Computed values

HSEsol run on AgCo₄Ni₃ (space group P3m1, #156), ε_biax = -0.75% in the (0001) plane finished: calculated band gap = 0.00 eV
GFN1-xTB (tight binding) run on Pt₃ZrTeSe₇ (space group P3m1, #156), ε_[112̄0] = +1.5%, uniaxial finished: calculated band gap = 0.00 eV
HSE06 run on ordered Hf₀.₅Ti₂.₅Sn₂ (space group P4/m, #83) finished: calculated band gap = 0.00 eV
LAK run on Mo3Cr5 (space group P4/mmm) finished: calculated band gap = 0.00 eV
HISS run on Hg₂CdTe₃ (space group P3̄m1, #164), lattice fixed to that of Hg₂ZnTe₃ finished: calculated band gap = 0.00 eV
HSE06 run on Ta₇TiAu₄ (space group I4mm, #107) finished: calculated band gap = 0.00 eV
r2SCANh run on In₃GaTeSe₃ (space group Pm, #6), 28% unlike-species pairs, Pm ordering (remark: doubtful) finished: calculated band gap = 0.78 eV
BEEF-vdW run on LaRhNiSnSb (space group P4/nmm, #129), ε_biax = -2% in the (100) plane finished: calculated band gap = 0.00 eV
HSE06 run on Sc₂C (space group P3̄m1, #164), pressurized to 8 GPa finished: calculated band gap = 0.00 eV
r²SCAN run on Hf₄Zr₂FeAs₂ (space group Amm2, #38), ε_[010] = -1%, uniaxial finished: calculated band gap = 0.00 eV
r²SCAN run on Hf₈Ni (space group I4/mmm, #139) finished: calculated band gap = 0.00 eV
HSE06+D3 run on CI₂Se₄ (space group Pna2₁, #33), lattice fixed to that of CBr₂Se₄ finished: calculated band gap = 2.20 eV